When the aqueous conversion of [Hf(C6H10NO4)(OH)(H2O)2] (distorted capped trigonal prismatic, singlet, ligand bound by 2 alcohol O, 1 amine N and 1 carboxyl O) to [Hf(C6H10NO4)(OH)(H2O)] (octahedral, singlet, ligand bound by 2 alcohol O, 1 amine N and 1 carboxyl O) (balanced by liquid water; ligand, in any protonation state: bicinate) is calculated with LC-ωPBE-D3(BJ)/SMD//B3LYP-D4 with no outer waters (remark: not checked against measurements), the change in standard Gibbs free energy at 25 °C is -6.9 kJ/mol. When the aqueous conversion of [Zr(C4H3O6)(OH)2(H2O)2]⁻ (distorted pentagonal bipyramidal, singlet, ligand bound by 1 alcohol O, 1 alcohol OH and 1 carboxyl O, protonated at coordinated alcohol O) to [Zr(C4H4O6)(OH)3]⁻ (octahedral, singlet, ligand bound by 1 alcohol OH and 2 carboxyl O, protonated at alcohol O and coordinated alcohol O) (balanced by liquid water; ligand, in any protonation state: L-tartrate) is calculated with PBE0-D3(BJ)/SMD//B3LYP-D4 with no outer waters (remark: not checked against measurements), the change in standard Gibbs free energy at 25 °C is -24.5 kJ/mol. We ran ωB97M-V/SMD//B3LYP-D4 with no outer waters on the aqueous conversion of [TiO(C2H4NO2)2(OH)2]²⁻ (distorted octahedral, singlet, ligand bound by 2 amine N and 1 carboxyl O) to [TiO(C2H4NO2)2(OH)2]²⁻ (octahedral, singlet, ligand bound by 1 amine N and 2 carboxyl O) (ligand, in any protonation state: glycinate) (remark: not checked against measurements) and found that its change in standard Gibbs free energy at 25 °C is -3.4 kJ/mol. We ran LC-ωPBE-D3(BJ)/SMD//B3LYP-D4 with no outer waters on the aqueous conversion of [As(C2O4)(OH)2]⁻ (seesaw, singlet, ligand bound by 2 carboxyl O) to [AsO(C2O4)]⁻ (trigonal pyramidal, singlet, ligand bound by 2 carboxyl O) (balanced by liquid water; ligand, in any protonation state: oxalate) (remark: not checked against measurements) and found that its change in standard Gibbs free energy at 25 °C is 11.7 kJ/mol. We ran r2SCAN-D4/SMD//B3LYP-D4 with no outer waters on the aqueous conversion of [Ce(C3H2O4)2(OH)(H2O)2]²⁻ (distorted pentagonal bipyramidal, doublet, ligand bound by 4 carboxyl O) to [Ce(C3H2O4)2(OH)(H2O)]²⁻ (octahedral, doublet, ligand bound by 4 carboxyl O) (balanced by liquid water; ligand, in any protonation state: malonate) (remark: not checked against measurements; Ce's f orbital was held fixed, which can move it by several kJ/mol) and found that its change in standard Gibbs free energy at 25 °C is -2.0 kJ/mol. When the aqueous conversion of [Hf(C6H4O2)(H2O)6]²⁺ (dodecahedral, singlet, ligand bound by 2 phenolic O) to [Hf(C6H5O2)(OH)(H2O)5]²⁺ (dodecahedral, singlet, ligand bound by 1 phenolic O and 1 phenolic OH, protonated at coordinated phenolic O) (balanced by liquid water; ligand, in any protonation state: catecholate) is calculated with LC-ωPBE-D3(BJ)/SMD//B3LYP-D4 with no outer waters (remark: not checked against measurements), the change in standard Gibbs free energy at 25 °C is 8.2 kJ/mol. When the aqueous conversion of [Ce(H2PO4)2(H2O)7]²⁺ (tricapped trigonal prismatic, singlet, ligand bound by 2 phosphoryl O, protonated at phosphoryl O ×4) to [Ce(H2PO4)2(H2O)6]²⁺ (square antiprismatic, singlet, ligand bound by 2 phosphoryl O, protonated at phosphoryl O ×4) (balanced by liquid water; ligand, in any protonation state: phosphate) is calculated with LC-ωPBE-D3(BJ)/SMD//B3LYP-D4 with no outer waters (remark: not checked against measurements), the change in standard Gibbs free energy at 25 °C is -16.2 kJ/mol. We ran ωB97M-V/SMD//B3LYP-D4 with no outer waters on the aqueous conversion of [Cd(SO4)2(H2O)4]²⁻ (octahedral, singlet, ligand bound by 2 sulfuryl O) to [Cd(SO4)2(H2O)5]²⁻ (pentagonal bipyramidal, singlet, ligand bound by 2 sulfuryl O) (balanced by liquid water; ligand, in any protonation state: sulfate) (remark: not checked against measurements) and found that its change in standard Gibbs free energy at 25 °C is 18.9 kJ/mol. We ran PBE0-D3(BJ)/SMD//B3LYP-D4 with no outer waters on the aqueous conversion of [Sn(C2H6O7P2)(OH)(H2O)]⁻ (distorted seesaw, singlet, ligand bound by 2 phosphoryl O, protonated at alcohol O and phosphoryl O ×2) to [Sn(C2H6O7P2)(OH)]⁻ (trigonal pyramidal, singlet, ligand bound by 2 phosphoryl O, protonated at alcohol O and phosphoryl O ×2) (balanced by liquid water; ligand, in any protonation state: 1-hydroxyethane-1,1-diphosphonate) (remark: not checked against measurements) and found that its change in standard Gibbs free energy at 25 °C is -6.2 kJ/mol. We ran LC-ωPBE-D3(BJ)/SMD//B3LYP-D4 with no outer waters on the aqueous conversion of [Hg(C3H4N2)2(H2O)2]²⁺ (distorted seesaw, singlet, ligand bound by 2 ring N, protonated at ring N ×2) to [Hg(C3H4N2)2(H2O)]²⁺ (T-shaped, singlet, ligand bound by 2 ring N, protonated at ring N ×2) (balanced by liquid water; ligand, in any protonation state: pyrazole) (remark: not checked against measurements) and found that its change in standard Gibbs free energy at 25 °C is -0.9 kJ/mol. When the aqueous conversion of [Pb(C3H3O4)(H2O)3]⁺ (roughly square pyramidal, singlet, ligand bound by 2 carboxyl O, protonated at carboxyl O) to [Pb(C3H3O4)(H2O)5]⁺ (capped trigonal prismatic, singlet, ligand bound by 2 carboxyl O, protonated at carboxyl O) (balanced by liquid water; ligand, in any protonation state: malonate) is calculated with LC-ωPBE-D3(BJ)/SMD//B3LYP-D4 with no outer waters (remark: not checked against measurements), the change in standard Gibbs free energy at 25 °C is 14.9 kJ/mol. We ran ωB97M-V/SMD//B3LYP-D4 with no outer waters on the aqueous conversion of [Bi(NH3)3(H2O)5]³⁺ (distorted dodecahedral, singlet) to [Bi(NH3)3(H2O)3]³⁺ (octahedral, singlet) (balanced with H2O(l)) (remark: not checked against measurements) and found that its change in standard Gibbs free energy at 25 °C is -7.2 kJ/mol.